First-principles data

According to HSE06, mercury incorporated on the hafnium sublattice (Hg$_{\mathrm{Hf}}$) in monoclinic HfO$_{2}$ (charge -1, spin 1/2, about C1 symmetry, nucleus: O with 2 Hf at 2.01 to 2.07 Å and 1 Hg at 2.12 Å, 2.69 Å from the atom with the most spin) has a smallest-magnitude principal value of the ¹⁷O hyperfine tensor of -16.0 MHz, an intermediate-magnitude principal value of the ¹⁷O hyperfine tensor of -17.0 MHz, a largest-magnitude principal value of the ¹⁷O hyperfine tensor of -122 MHz and a core-polarization contribution to the ¹⁷O isotropic hyperfine coupling constant of 30.1 MHz.